Simulation summary

## Ba2GePoO6 (space group Fm-3m)
a calculation of effective masses (r2SCAN on HSE06's structure, without spin-orbit coupling) results
r2SCAN-calculated average mh*: 0.82 m0
m*_DOS,e: 0.77 m0
lightest principal electron mass: 0.31 m0
m*e along the heaviest axis: 0.31 m0
energy separation to the next conduction band at the CBM: 3.00 eV
hole density-of-states effective mass: 4.26 m0

## HgTaO3 (space group C2/m, #12)
a calculation of effective masses (r2SCAN on HSE06's structure, without spin-orbit coupling) results
r2SCAN-calculated average mh*: 0.86 m0
m*_DOS,e: 1.97 m0
lightest principal electron mass: 0.21 m0
m*e along the heaviest axis: 6.34 m0
energy separation to the next conduction band at the CBM: 1.48 eV
hole density-of-states effective mass: 1.58 m0

## hexagonal Li3Sb (space group P63/mmc)
a calculation of effective masses (r2SCAN on HSE06's structure, without spin-orbit coupling) results
r2SCAN-calculated average mh*: 0.76 m0
m*_DOS,e: 0.47 m0
lightest principal electron mass: 0.24 m0
m*e along the heaviest axis: 0.34 m0
energy separation to the next conduction band at the CBM: 4.19 eV
hole density-of-states effective mass: 1.45 m0

## Ge2TeO6 (space group P-31m, #162)
a calculation of effective masses (r2SCAN on HSE06's structure, without spin-orbit coupling) results
r2SCAN-calculated average mh*: 0.52 m0
m*_DOS,e: 3.15 m0
lightest principal electron mass: 0.53 m0
m*e along the heaviest axis: 1.08 m0
energy separation to the next conduction band at the CBM: 0.46 eV
hole density-of-states effective mass: 0.80 m0

## CaAu2O4 (space group I41/a, #88)
a calculation of effective masses (r2SCAN on HSE06's structure, without spin-orbit coupling) results
r2SCAN-calculated average mh*: 5.59 m0
m*_DOS,e: 3.54 m0
lightest principal electron mass: 1.93 m0
m*e along the heaviest axis: 6.40 m0
energy separation to the next conduction band at the CBM: 0.87 eV
hole density-of-states effective mass: 15.70 m0

## 2H-CuScO2 (space group P63/mmc)
a calculation of effective masses (r2SCAN on HSE06's structure, without spin-orbit coupling) results
r2SCAN-calculated average mh*: 3.29 m0
m*_DOS,e: 2.27 m0
lightest principal electron mass: 1.06 m0
m*e along the heaviest axis: 1.21 m0
energy separation to the next conduction band at the CBM: 0.72 eV
hole density-of-states effective mass: 19.70 m0

## Ba2CdWO6 (space group I4/m, #87)
a calculation of effective masses (r2SCAN on HSE06's structure, without spin-orbit coupling) results
r2SCAN-calculated average mh*: 1.01 m0
m*_DOS,e: 3.36 m0
lightest principal electron mass: 1.82 m0
m*e along the heaviest axis: 2.12 m0
energy separation to the next conduction band at the CBM: 0.58 eV
hole density-of-states effective mass: 9.40 m0

## Tl2CaO2 (space group R-3m, #166)
a calculation of effective masses (r2SCAN on HSE06's structure, without spin-orbit coupling) results
r2SCAN-calculated average mh*: 0.94 m0
m*_DOS,e: 1.86 m0
lightest principal electron mass: 0.45 m0
m*e along the heaviest axis: 1.50 m0
energy separation to the next conduction band at the CBM: 0.48 eV
hole density-of-states effective mass: 3.93 m0

## CsAgCl2 (space group Cmcm, #63)
a calculation of effective masses (r2SCAN on HSE06+D3's structure, without spin-orbit coupling) results
r2SCAN-calculated average mh*: 1.43 m0
m*_DOS,e: 0.42 m0
lightest principal electron mass: 0.40 m0
m*e along the heaviest axis: 0.44 m0
energy separation to the next conduction band at the CBM: 1.17 eV
hole density-of-states effective mass: 5.64 m0

## tellurite (TeO2)
a calculation of effective masses (r2SCAN on HSE06's structure, without spin-orbit coupling) results
r2SCAN-calculated average mh*: 1.29 m0
m*_DOS,e: 0.65 m0
lightest principal electron mass: 0.35 m0
m*e along the heaviest axis: 1.04 m0
energy separation to the next conduction band at the CBM: 0.57 eV
hole density-of-states effective mass: 1.33 m0

## LiScO2 (space group I41/amd)
a calculation of effective masses (r2SCAN on HSE06's structure, without spin-orbit coupling) results
r2SCAN-calculated average mh*: 1.55 m0
m*_DOS,e: 0.89 m0
lightest principal electron mass: 0.56 m0
m*e along the heaviest axis: 2.33 m0
energy separation to the next conduction band at the CBM: 1.22 eV
hole density-of-states effective mass: 5.56 m0

## In2GeSiO6 (space group P312, #149)
a calculation of effective masses (r2SCAN on HSE06's structure, without spin-orbit coupling) results
r2SCAN-calculated average mh*: 0.65 m0
m*_DOS,e: 0.32 m0
lightest principal electron mass: 0.23 m0
m*e along the heaviest axis: 0.39 m0
energy separation to the next conduction band at the CBM: 3.40 eV
hole density-of-states effective mass: 1.18 m0